rev-vdW-DF2 run on Al(C2H5)3 adsorbed on the mixed aluminum/nickel-terminated (110) face of NiAl already covered with 6.4 CO species per square nanometer, simulation cell of 0.94 nm² in the surface plane finished: longest Al-C bond length in the adsorbate = 2.02 Å, longest C-C bond length in the adsorbate = 1.54 Å